## orthorhombic TiIr2 (Cmmm, orthorhombic)
PBEsol+DMFT results
maximum dynamically screened moment of a d shell in the paramagnetic state: 0.014 Bohr magnetons
maximum short-time (τ = 0) d-shell moment: 1.564 Bohr magnetons
QP mass enhancement: 1.033

## hexagonal Ta6FeAlGa (P-6, hexagonal), [0001] axis strained uniaxially by -0.5%
PBEsol+DMFT results
maximum dynamically screened moment of a d shell in the paramagnetic state: 0.143 Bohr magnetons
maximum short-time (τ = 0) d-shell moment: 1.724 Bohr magnetons
QP mass enhancement: 1.048

## triclinic Zr10CrW (P-1, triclinic)
PBEsol+DMFT results
maximum dynamically screened moment of a d shell in the paramagnetic state: 0.768 Bohr magnetons
maximum short-time (τ = 0) d-shell moment: 2.125 Bohr magnetons
QP mass enhancement: 1.093

## trigonal CuWS2Se2 (P-3m1, trigonal)
PBEsol+DMFT results
maximum dynamically screened moment of a d shell in the paramagnetic state: 0.070 Bohr magnetons
maximum short-time (τ = 0) d-shell moment: 0.659 Bohr magnetons
QP mass enhancement: 1.033

## monoclinic LiLa2RuO6 (P2_1/c, monoclinic), (001)-plane biaxial strain: +2.4%
PBEsol+DMFT results
maximum dynamically screened moment of a d shell in the paramagnetic state: 2.343 Bohr magnetons
maximum short-time (τ = 0) d-shell moment: 2.662 Bohr magnetons

## trigonal Mg3Mn3Se2Te4 (P3m1, trigonal)
PBEsol+DMFT results
maximum dynamically screened moment of a d shell in the paramagnetic state: 4.787 Bohr magnetons
maximum short-time (τ = 0) d-shell moment: 4.809 Bohr magnetons

## LuMnRh2 (Pmmm)
PBEsol+DMFT results
maximum dynamically screened moment of a d shell in the paramagnetic state: 4.000 Bohr magnetons
maximum short-time (τ = 0) d-shell moment: 4.097 Bohr magnetons

## tetragonal InMn2Rh3 (P4/mmm, tetragonal), [001] axis strained uniaxially by +1.6%
PBEsol+DMFT results
maximum dynamically screened moment of a d shell in the paramagnetic state: 3.822 Bohr magnetons
maximum short-time (τ = 0) d-shell moment: 3.949 Bohr magnetons